## orthorhombic-phase Hf0.5Zr0.5O2 with TiN(111) top and bottom electrodes and 5.6 O atoms added per nm², Hf atom (bonded to 6 O at 2.07 to 2.48 Å and 1 C at 2.12 Å; bonded to the added C; 2.8 Å into the orthorhombic Hf0.5Zr0.5O2 from the electrode's outer plane that the polarization points towards) at C on O's site (1.4 Å outside the electrode's outer plane that the polarization points towards) in a stack
PBEsol ΔSCF on r2SCAN geometries results
remark: atoms' shifts narrowly missed their lab check; one small model of the interface; the oxide has a head-to-head domain wall; a final state screened by an electron from the metal, up to 1 eV under the poorly screened one; the oxide's binding energies are probably too high
offset of the solid's Fermi-referenced Hf 4f binding energy from the vacuum-referenced Hf 4f ionization energy of gaseous HfF4: -8.87 eV

## thermal ALD of Mo on Mo(110) from Mo(PhMe)2, then O2, then NH3, doses: 10 Pa for 2 s then 100 Pa for 10 s then 100 Pa for 10 s, with 5 s purges
a mean-field microkinetic model on r2SCAN+rVV10//rev-vdW-DF2 (worse than guessing on published processes) results
remark: this model missed its lab check; depends on steps whose barriers are unknown; the model has no sink for the precursor's carbon, so any that stays limits growth; no sign that the precursor is stable; saturation is unsure, as dense layers rebuild the surface
high-temperature end of the ALD window for a scan from 50 to 400 °C: 400 °C

## hydroxyl-covered hexagonal La2O3(0001) bearing 10.0 OH groups per square nanometer, S atom (in CH3O3S; bonded to 3 O and C) of the adsorbed product of the step OH* + MeSO3H → O3SMe* + H2O, areal coverage of 0.83 per square nanometer
HSE06 ΔSCF on r2SCAN+rVV10 geometries results
remark: its lab check passed, but had no case like this; one of several forms of this termination; the surface is metastable, as it has a lower form; the product may have lower forms; a little less sure, as it converged slowly
S 2p3/2 binding energy (referenced to the vacuum level of the adsorbate-free surface, calibrated to one measured line): 172.77 eV

## dissociation step AlH(N(CH3)3)(ad) → AlH(ad) + N(CH3)3(ad) on the Al-terminated Al3Ta(110) slab
RPBE//rev-vdW-DF2 results
remark: this method puts whole depositions too far uphill
ΔEr (each adsorbed species calculated separately): 0.17 eV

## gas-phase reaction Al(NH2)2(NMe2) → Al(NH2)(NMe2) + NH2
a collision-limit estimate on CCSD(T)//PBE0-D3(BJ) results
remark: not checked against measurements
upper limit of log10 k∞ (k∞ in s⁻¹) at 200 °C: -30.7
upper limit of log10 k∞ (k∞ in s⁻¹) at 300 °C: -22.2
upper limit of log10 k∞ (k∞ in s⁻¹) at 400 °C: -16.2

## Al/Rh-terminated RhAl(110) with adsorbed CH3CHCHC(CH3)O
optB88-vdW//rev-vdW-DF2 results
remark: the same calculation in rev-vdW-DF2 missed its lab check on binding energies
Gibbs free energy change on adsorption (harmonic) at 200 °C and 10 Pa: -0.24 eV
Gibbs free energy change on adsorption (harmonic) at 300 °C and 10 Pa: 0.07 eV
Gibbs free energy change on adsorption (harmonic) at 400 °C and 10 Pa: 0.37 eV

## In-Ga-O in the amorphous phase (In:Ga at. ratio 1:2), O atom (bonded to 2 In and 1 Ga; to 2 In and 2 Ga without the defect; 3.52 Å from the defect) at an O vacancy holding one H (charge -1; as H on metal; the missing O was bonded to 4 In; nearest metals In at 2.0 Å, In at 2.1 Å, In at 2.2 Å, In at 2.8 Å and Ga at 3.3 Å)
HSE06 on r2SCAN geometries results
remark: such values missed their lab check; a learned potential made the glass; metals trap two of the electrons, and in HSE06 such forms are almost never as stable as charge +1
¹⁷O QCC (C_Q): 5.27 MHz

## baddeleyite-type HfO2, substitutional lithium on the hafnium site (Li_Hf), M_tot = 1 μ_B at q = 0, M_tot = 0 μ_B at q = -1
DD-r2SCAN results
remark: such barriers missed their lab check, and real ones can be far lower
classical thermal barrier for electron capture from the 1D configuration-coordinate model, starting charge state 0: 1.69 eV
Marcus barrier for electron capture in charge state 0: 1.53 eV

## methylated amorphous SiO2 with 2.8 × 10¹⁴ Si-CH3/cm² and 1.4 × 10¹⁴ OH/cm² (SiOCH model), reaction [C4H9O3P]H* + RuCp2 → [C4H9O3P]Ru(C5H5)* + CpH (RuCp2 = bis(cyclopentadienyl)ruthenium) at a full inhibitor layer of butylphosphonic acid (bound by BuPO3H2 + OH* → PC4H10O3* + H2O; 0.7 per nm²), 1.45 nm² supercell
r2SCAN+rVV10 results
remark: one patch of a glass that a learned potential made; the slab may have a lower form
q_Bader of the reacting H atom at the transition state: 0.47 e
q_Bader of the reacting Ru atom at the transition state: 0.82 e
q_Bader of the reacting C atom at the transition state: -0.18 e

## β-Si3N4(0001) with 6.0 NH2 and 6.0 NH per nm², etch step (*N)2(*NH)Si(NH2) + HF(g) → (*N)2SiF(NH2)···*NH2 (HF adding across the Si-N back bond (to *NH)), 1.50 nm² cell
ωB97M-V//r2SCAN+rVV10 results
remark: not checked against measurements
energy of adsorption before the reaction step (negative if bound): -0.67 eV
reaction energy referenced to the separated reactants: 0.33 eV

## zinc-blende AlAs in F-43m, interstitial Si, charge +2, no free-carrier scattering, 1e20 defects/cm³, 300 K, relaxation-time approximation
HSE06 (partly with r2SCAN force constants) + T-matrix and Boltzmann transport results
remark: the same calculation in r2SCAN missed its lab check on dopants that give free carriers; the defect's scattering is probably a little low
cut-off frequency below which phonon modes account for 50% of the lattice heat conduction: 2.1 THz
phonon MFP at 50% thermal conductivity accumulation: 170 nm

## substitutional Cl at the O site in a-InGaZnO with In:Ga:Zn = 3:1:1, O site, originally CN = 4 with r(Zn–O) = 2.00, 2.06 Å and r(In–O) = 2.12, 2.21 Å
HISS results
remark: a learned potential made the glass; not checked against measurements; one site in one model
O vacancy filling energy relative to ½Cl2 (q = 0 empty, q = +1 filled, EF at the CBM, negative if exothermic): -2.49 eV
O vacancy filling energy relative to ½Cl2 (q = +2 empty, q = +1 filled, EF at the CBM, negative if exothermic): -2.67 eV

## gas-phase reaction Ga(NMe2) → GaH + MeN=CH2
ωB97M-V//PBE0-D3(BJ) results
remark: not checked against measurements; the saddle lies below the separated products
one-step activation enthalpy at 298 K: 150.2 kJ mol⁻¹
one-step Gibbs energy of the transition state relative to the reactants at 298 K and 1 bar: 146 kJ mol⁻¹
one-step Gibbs energy of the transition state relative to the reactants at 500 K and 1 bar: 144 kJ mol⁻¹
one-step Gibbs energy of the transition state relative to the reactants at 700 K and 1 bar: 142 kJ mol⁻¹

## gaseous MoCp(NO)⁻, anion of: (cyclopentadienyl)(nitrosyl)molybdenum
ωB97M-V//ωB97X-D3(BJ) results
GS spin multiplicity: 4

## rearranged bare (010)-oriented beta-Ga2O3 surface that has adsorbed 10.2 × 10¹⁴ HBr molecules/cm², reaction HBr(g) → HBr(surface, split or whole), 1.37 nm² surface cell
RPBE//r2SCAN+rVV10 results
remark: not checked against measurements; a rebuilt layer, which a real surface needn't reach
cumulative average reaction energy up to this coverage, starting from zero: -0.96 eV
interval-averaged reaction energy (coverage from 7.3/nm² to the current coverage): -0.43 eV

## α-Al2O3 in #167, nitrogen-nitrogen pair (N_O–N_O), charge +2, spin 1, about C1 symmetry, nucleus: O with 4 Al at 1.85 to 2.01 Å, 3.24 Å from the atom with the most spin
r2SCAN on HSE06 geometries results
¹⁷O quadrupole coupling constant: 2.13 MHz
net spin within the atom's Voronoi cell: 0.031 electrons